Simulation summary

Formula & Space group & System & Method & Remark & a$_{iso}$(²⁷Al) [MHz] & ²⁷Al anisotropic hyperfine constant b (A∥ = a + 2b) [MHz] \\
\hline
wurtzite aluminum nitride & P6$_{3}$mc & B–C defect pair (B$_\text{Al}$–C$_\text{N}$), charge +2, spin 1/2, about Cs symmetry, nucleus: Al with 4 N at 1.86 to 2.02 Å, 3.13 Å from the atom with the most spin, mean of 2 alike & DD-PBE0 on HSE06 geometries & the isotropic part lacks core polarization & 34.0 & 3.36 \\
alpha-Al2O3 & R-3c & Si on Al's site next to Zn on Al's site, charge -1, spin 1/2, about C1 symmetry, nucleus: Al with 6 O at 1.84 to 1.97 Å, 3.37 Å from the atom with the most spin & PBEsol on HSE06 geometries & this charge is never the stable one; the isotropic part lacks core polarization & 28.3 & 1.07 \\